## Bi6TeS5Se3, sheet
DFT (PBEsol) results
remark: doubtful: the cell and its end members may not have kept one structure
E_mix (reference: Bi2Te2Se and Bi2S2Se sheets of the same type): -6.276 meV per atom